DFT results

r²SCAN+rVV10 run on Si40C44H60 model of a-SiC:H at 42 at% H, reaction Si-C + CH3OH → Si-OCH3 + H-C of one molecule with one Si-C bond, transition state, typical 1.89 Å bond, attacked Si [4 C], leaving C [2 H, 2 Si, 105°, 107° and 115° to the bond] (remark: the glass is a bond-switching model; the highest of 2 saddles; a higher saddle may lie on the way) finished: net Bader charge of the silicon atom under attack = 2.61 e, leaving C Bader charge = -0.69 e, net atomic charge of the molecule's O from Bader analysis = -1.28 e, q_Bader(transferred H) = 0.04 e
r²SCAN+rVV10 run on borophosphosilicate glass (Si28B6P4O75, B:P:Si = 3:2:14), reaction Si-O + CH3OH → Si-OCH3 + H-O of one molecule with one Si-O bond, at one 1.66 Å bond picked for a low transition state, with the attacked Si bonded to 4 O, and the leaving O to 1 P and 1 Si at an angle of 123° to the bond, with the molecule beside it, before it reacts (remark: the glass is a bond-switching model; other bonds change too) finished: net Bader charge of the silicon atom under attack = 3.26 e, leaving O Bader charge = -1.59 e, net atomic charge of the molecule's O from Bader analysis = -1.21 e, q_Bader(transferred H) = 0.65 e
r²SCAN+rVV10 run on Si2N2O in non-crystalline form, reaction Si-N + CH3OH → Si-OCH3 + H-N of one molecule with one Si-N bond, TS, one representative scissile bond (originally 1.72 Å), attacked Si centre bound to 4 N, leaving-group N bound to 3 Si at 118° and 128° to the scissile bond (remark: a learned potential made the glass; other bonds change too; the attacked bond doesn't fully break) finished: net Bader charge of the silicon atom under attack = 3.10 e, leaving N Bader charge = -2.22 e, net atomic charge of the molecule's O from Bader analysis = -1.38 e, q_Bader(transferred H) = 0.58 e
r²SCAN+rVV10 run on porous organosilicate glass (SiCOH) with a CH3:Si ratio of 2:3 (Si27C18O45H54 model), reaction Si-CH3 + HBr → Si-Br + CH4 of one molecule with one Si-CH3 bond, unreacted molecule next to one representative bond, d(Si–C) = 1.84 Å, attacked Si bound to 3 O + 1 C, leaving C to 3 H + 1 Si, angles to the bond at C = 110°, 110°, 112° (remark: the glass is a bond-switching model) finished: net Bader charge of the silicon atom under attack = 3.16 e, leaving C Bader charge = -0.73 e, net atomic charge of the molecule's Br from Bader analysis = -0.22 e, q_Bader(transferred H) = 0.21 e
r²SCAN+rVV10 run on amorphous SiO2 containing one OH for every six silicon atoms (simulated as Si36O75H6), reaction Si-OH + CH3OH → Si-OCH3 + H2O of one molecule with one Si-OH bond, at one 1.61 Å bond picked for a low transition state, with the attacked Si bonded to 4 O, and the leaving O to 1 H and 1 Si at an angle of 121° to the bond, at the transition state (remark: the glass is a bond-switching model; the highest of 2 saddles) finished: net Bader charge of the silicon atom under attack = 3.26 e, leaving O Bader charge = -1.42 e, net atomic charge of the molecule's O from Bader analysis = -1.33 e, q_Bader(transferred H) = 0.66 e
r²SCAN+rVV10 run on Al2SiO5 in non-crystalline form, reaction Si-O + HCl → Si-Cl + H-O of one molecule with one Si-O bond, one 1.61 Å bond taken as typical, in a 144° Si–O–Si linkage with 4 O on the attacked Si and 2 Si on the leaving-group O, once the product has formed (remark: a learned potential made the glass; other bonds change too) finished: net Bader charge of the silicon atom under attack = 3.14 e, leaving O Bader charge = -1.53 e, net atomic charge of the molecule's Cl from Bader analysis = -0.74 e, q_Bader(transferred H) = 0.67 e
r²SCAN+rVV10 run on amorphous SiBCN with 8% H (modelled as Si28B24N54C8H10), reaction Si-C + CH3OH → Si-OCH3 + H-C of one molecule with one Si-C bond, at one 1.9 Å bond picked as typical, with the attacked Si bonded to 3 N and 1 C, and the leaving C to 2 B and 2 Si at angles of 99°, 107° and 119° to the bond, before the molecule comes (remark: the glass is a bond-switching model) finished: net Bader charge of the silicon atom under attack = 3.00 e, leaving C Bader charge = -2.74 e
r²SCAN+rVV10 run on methylated silica glass (SiCOH) with three Si atoms per methyl group (simulation cell Si30C10O55H30), reaction Si-O + CH3OH → Si-OCH3 + H-O of one molecule with one Si-O bond, selected typical bond: 1.64 Å, target Si coordination: 3 O and 1 C, leaving O coordination: 2 Si, bond angle at that O: 132°, reported for the reaction's final state (remark: the glass is a bond-switching model) finished: net Bader charge of the silicon atom under attack = 3.14 e, leaving O Bader charge = -1.50 e, net atomic charge of the molecule's O from Bader analysis = -1.39 e, q_Bader(transferred H) = 0.68 e